First-principles data

| formula | space group | case | theory | unit-cell edge length a [Å] | b lattice parameter [Å] | lattice parameter c [Å] | calculated density [g/cc] | average distance from each atom to its closest neighbor [Å] | min. Al–1NN distance [Å] |
|---|---|---|---|---|---|---|---|---|---|
| indium aluminum phosphide InAl2P3 | Imm2 | under 2 GPa | r²SCAN | 3.933 | 11.80 | 5.570 | 3.362 | 2.374 | 2.343 |